Formula, Space group, System, Method, Remark, Isotropic hyperfine constant a(²⁹Si) [MHz], ²⁹Si anisotropic HFCC A_aniso (A∥ = A_iso + 2A_aniso) [MHz]
diamond cubic Si, Fd-3m, "Au on Si's site next to interstitial C, charge 0, spin 3/2, about Cs symmetry, nucleus: Si with 3 Si at 2.38 to 2.39 Å and 1 Au at 2.53 Å, 5.66 Å from the atom with the most spin", PBEsol on HSE06 geometries, "a state with opposed spins is lower; the ground state is unsure; not a gapped ground state in this method; rough, as it's sensitive to the k-mesh; the isotropic part lacks core polarization", -6.27, -1.53